Calculated properties

Compound & Space group & Case & Method & Remark & Result & experiment \\
\hline
Na2HgS2 & I4/mmm & - & mBJ & doubtful & hole eff. mass (directional harmonic avg.) 1.450 m_e & - \\
orthorhombic Sc$_2$GaN$_3$ & Immm, No. 71 & - & MACE-MPA-0 (machine-learned potential) & without LO-TO splitting & highest Γ-point phonon frequency 572 cm-1 & - \\
Cd2STe & P3m1 & - & DFT-PBEsol & without LO-TO splitting & highest Γ-point phonon frequency 258 cm-1 & - \\
trigonal ScInAlN$_3$ & P3m1, No. 156 & - & DFT-PBEsol & without LO-TO splitting & highest Γ-point phonon frequency 664 cm-1 & - \\
fcc Ag & - & +1.5% equibiaxial strain in (001) & DFT-PBEsol & - & electrical resistivity at 300 K 1.7 μΩ cm & unstrained Ag (Fm-3m): resistivity = 1.6 μΩ cm (300 K) \\
trigonal ScGaAlN$_3$ & P3m1, No. 156 & cell parameters taken from ScInAlN$_3$ & DFT-PBEsol & - & hole eff. mass (directional harmonic avg.) 0.664 m_e & - \\
Heusler TiPd$_2$Sn & Fm-3m, No. 225 & - & DFT (LDA) & - & enthalpy of formation -0.64 eV atom⁻¹ & - \\
AlBAs2 & P-4m2 & +1% uniaxial strain along [100] & MACE-MPA-0 (machine-learned potential) & - & mean atomic volume 18.7 Å³/atom & - \\